Simulation summary

(010) facet of YF₃, reaction Y(TMEDA)* + 3 F* → Y vacancy + YF3(TMEDA)(g) (TMEDA = tetramethylethylenediamine) at a top Y atom (originally bonded to 8 F), A = 1.66 nm² per surface cell | rev-vdW-DF2//r²SCAN+rVV10 (remark: not checked against measurements) | desorption energy of the etching product 4.54 eV
baddeleyite-type hafnium dioxide, complex of S incorporated on the O sublattice and an interstitial F atom, charge +1, on the O site with 3 Hf at 2.04 to 2.14 Å, atom: S with 1 O at 1.72 Å and 5 Hf at 2.39 to 3.10 Å, part of the defect | HSE06 ΔSCF on r²SCAN geometries (remark: such values missed their lab check, which had only other elements) | S 2p XPS chemical shift vs. S on the O site (q = 0) 2.38 eV
freestanding Hf₀.₅Zr₀.₅O₂ membrane with (110) faces and 6 cation layers, derived from the tetragonal P42/nmc polymorph, indexed using lattice parameters 3.6, 3.6 and 5.2 Å, alternating planes of hafnium and zirconium, uptake of 1 NH₃ per 26 Å² cell on each face | one-shot HSE06 on r²SCAN+rVV10 orbitals and geometries (remark: not checked against measurements; it may have no barrier to the lower form; only metastable) | surface energy σ (mean of both faces, relative to the crystal and free NH3 at 0 K) 1.18 J/m2 | excess energy over the bulk monoclinic (P21/c) polymorph and free NH₃ molecules at 0 K 448.1 meV per cation | ΔE_ads per NH₃ vs. the bare slab (exothermic if negative) -1.034 eV
non-crystalline In-Ga oxide of metal composition In:Ga = 2:1, metal with a share of the trapped electrons at an O vacancy (charge 0) | HSE06 on r²SCAN geometries (remark: such values missed their lab check, which had only other elements; a learned potential made the glass; some sites may ionize in a larger cell; some sites include a lasting rearrangement of the glass) | mean abs(C_Q) of ¹¹⁵In over 10 sites where the atom is In 240 MHz | lowest absolute value of C_Q(¹¹⁵In) across 10 sites occupied by indium 70 MHz | magnitude of the ¹¹⁵In NQCC C_Q, highest of 10 In-occupied sites 424 MHz | 1σ variation over 10 In sites in the unsigned ¹¹⁵In NMR quadrupolar coupling C_Q 102 MHz | unsigned ¹¹⁵In QCC (C_Q), avg. of the 5 sites with In–O CN of 4 263 MHz | unsigned ¹¹⁵In QCC (C_Q), avg. of the 4 sites with In–O CN of 5 194 MHz